Computed values

| formula | symmetry | system | method | remark | result |
|---|---|---|---|---|---|
| Ge6 Hf2 Ta1 | C222, #21 | - | PBEsol | - | D(E) averaged from about 0.2 eV below to about 0.2 eV above EF 0.278 states/eV per atom; isotropic shear modulus μ (Hill approximation) 102.1 GPa; modulus of elasticity (Hill average) 246.6 GPa; Poisson's ratio (Hill) 0.208; speed of sound (longitudinal, polycrystalline) 5.071 km s⁻¹; polycrystalline transverse sound velocity 3.080 km s⁻¹ |
| P1 Ru1 Y1 | P-62m, #189 | Ni-on-Ru substitution, 1 in 9 | r2SCAN | - | cell parameter a 6.803 Å; cell length c 3.803 Å; average nearest-neighbor distance at the 12-coordinate dopant site 2.855 Å; lattice volume change on a per-atom basis -0.308 % |
| Pb1 Yb1(1 0 1) slab | P4/mmm, #123 | 5.5 Å film | PBEsol | - | work function Φ 3.4 eV |
| Te1 V3 | Pm-3n, #223 | I-on-Te substitution, 1 in 8 | r2SCAN | - | substitution energy 2.2 eV |
| Mg3 Se1 Te2(0 1 0) slab | Cc, #9 | 6.7 Å film | PBEsol | - | calculated E_gap 2.3 eV |
| Mg4 O1 Se3 | Pm-3m, #221 | - | PBEsol | - | volume 18 Å³ per atom |
| Ca2 Ge4 Pd3 Rh1 | P-4m2, #115 | neutral vacant Ca site, 40-atom cell, from the pure elements | HSE06 | doubtful: it includes the strain energy of another functional's geometry | energy of formation 3.2 eV |
| Mo3VTe8 | P-6m2 | - | r2SCAN+rVV10 | - | largest atomic spin magnetic moment 1.235 μ_B |
| N7 Sc4 Y3 | R-3m, #166 | neutral Y interstitial, 42-atom cell, from the pure elements | HSE06 | doubtful: it includes the strain energy of another functional's geometry | energy of formation 6.6 eV |
| Cu1 Ir4 Ru1 W2(11-20) slab | P3m1, #156 | 6.8 Å film | r2SCAN+SOC | - | D(E) averaged from about 0.2 eV below to about 0.2 eV above EF 0.974 states/eV per atom |
| Co1 Fe1 Ni3(11-20) slab | R3m, #160 | 8.6 Å film | MEAM (force field) | - | surface energy per unit area 2.1 J/m² |
| InAl5As5Sb | Cm | neutral As vacancy (site 1 of 5), 36-atom cell | HSE06 | - | calculated widest band gap in the vicinity of the Fermi level 0.509 eV; calculated E_LUMO − E_HOMO 0.000 eV |
| Au2 Ca1 Ga1 Ge1 | P4/nmm, #129 | - | HISS | - | D(E) averaged from about 0.4 eV below to about 0.4 eV above EF 0.338 states/eV per atom |
| Fe1 Pt14 Ta1 | P4/mmm, #123 | neutral vacant Pt site (site 3 of 5), 32-atom cell, from the pure elements | SevenNet-0 (machine-learned potential) | - | energy of formation 1.0 eV |
| CaZr3N4 | P63/mmc | Hf substituting for Zr (site 2 of 2), 1 in 18 | LDA | doubtful: it includes the strain energy of another functional's geometry | substitution energy -0.2 eV |
| Cu2 Hg1 S1 Se3 Sn1 | Cm, #8 | - | MACE-MPA-0 (machine-learned potential) | - | enthalpy of formation -0.3 eV atom⁻¹ |